[r²SCAN] LuPtAs in P63/mmc, Au substituting for Pt, 1 in 12 (remark: doubtful: the k-mesh, or the interpolation on it, may be too coarse): substitution energy = 0.93 eV
[PBEsol] cubic barium calcium ruthenium oxide Ba2CaRuO6 in Fm-3m, cubic, Ta_Ca, substituted fraction x = 1/4 (remark: not the ground state): substitution energy = -3.17 eV
[PBEsol] monoclinic GeO8TiZr2 in P2, monoclinic, Pd_Ge, substituted fraction x = 1/4: substitution energy = 4.65 eV
[rVV10] cubic Mg-La-Y compound Mg4LaY in F-43m, cubic, Hf_Y, substituted fraction x = 1/8: substitution energy = 1.37 eV
[r2SCAN+SOC] AlB2-type zirconium diboride, Ru_Zr, substituted fraction x = 1/8: substitution energy = 4.16 eV
[PBEsol] Cd2InVAs4 in I-4, Ti substituting for V, 1 in 4: substitution energy = -0.69 eV
[LDA] K2Pb2O3 in I213, Ga substituting for Pb, 1 in 8 (remark: doubtful: it includes the strain energy of another functional's geometry): substitution energy = -0.21 eV
[BLYP] K2NaIrH6 in Fm-3m, Pt substituting for Ir, 1 in 4 (remark: doubtful: it includes the strain energy of another functional's geometry): substitution energy = 1.17 eV
[LDA] orthorhombic ordered WS0.5Te1.5 in Pmn21, orthorhombic, Cl_S, substituted fraction x = 1/4 (remark: doubtful: it includes the strain energy of another functional's geometry): substitution energy = 1.35 eV
[PET-OMat-S+D3(BJ) (machine-learned potential)] P2Se in P21/m, S substituting for Se, 1 in 8: substitution energy = -0.29 eV
[LDA] orthorhombic scandium germanide Sc5Ge3 in Fmmm, orthorhombic, Mo_Sc (14-fold site), substituted fraction x = 1/20 (remark: doubtful: it includes the strain energy of another functional's geometry): substitution energy = 0.76 eV
[PET-OMat-S (machine-learned potential)] AlB2-type tantalum diboride in P6/mmm, hexagonal, Cd_Ta, substituted fraction x = 1/24: substitution energy = 4.59 eV
[OFR2] D03 AlCu3, W_Cu (next to 4 Al and 4 Cu), substituted fraction x = 1/24 (remark: doubtful: it includes the strain energy of another functional's geometry): substitution energy = 1.89 eV
[r²SCAN] trigonal rubidium selenide RbSe in P31m, trigonal, Bi_Se (site 2 of 2), substituted fraction x = 1/18: substitution energy = 1.97 eV
[r2SCAN+SOC] monoclinic S5Se3TaW3 in Pm, monoclinic, vanadium incorporated on the tungsten sublattice (next to 2 S and 4 Se), substituted fraction x = 1/6 (remark: doubtful: it includes the strain energy of another functional's geometry): substitution energy = -0.44 eV
[r²SCAN] cubic titanium osmium ruthenium silicide TiOsRuSi in F-43m, cubic, B_Si, substituted fraction x = 1/8: substitution energy = 2.92 eV
[r²SCAN] monoclinic ordered Mg0.5Zn0.5S0.5Se0.5 in Cm, monoclinic, Al_Zn (site 1 of 3), substituted fraction x = 1/9 (remark: doubtful): substitution energy = 1.21 eV
[LDA] tetragonal Mg-Ti-Sn compound MgTi2Sn in P4/mmm, tetragonal, Au_Mg, substituted fraction x = 1/8 (remark: doubtful: it includes the strain energy of another functional's geometry): substitution energy = -0.79 eV
[PBEsol] cubic Hf-V-Co compound HfVCo4 in F-43m, cubic, Zr_Hf, substituted fraction x = 1/4: substitution energy = 0.17 eV
[vdW-DF3-opt1] α-aluminum fluoride, Cl_F, substituted fraction x = 1/24: substitution energy = 3.79 eV
[HSE06] Cu3AsSe4 in I-42m, Ge substituting for Cu (site 2 of 2), 1 in 12 (remark: doubtful: the run may have ended in a false, metastable or unconverged electronic or spin state): substitution energy = 1.69 eV
[WC] rhombohedral ordered Ga0.8Al0.2P0.6As0.4 in R3m, rhombohedral, Cd_Ga (site 1 of 4), substituted fraction x = 1/16 (remark: doubtful: it includes the strain energy of another functional's geometry): substitution energy = 1.27 eV
[PBEsol] cubic Pd-In compound Pd3In in Pm-3m, cubic, Cd_Pd, substituted fraction x = 1/24: substitution energy = -0.49 eV
[r2SCAN+SOC] Mg2TiIr5B2 in P4/mbm, C substituting for B, 1 in 8 (remark: doubtful: it includes the strain energy of another functional's geometry): substitution energy = 2.33 eV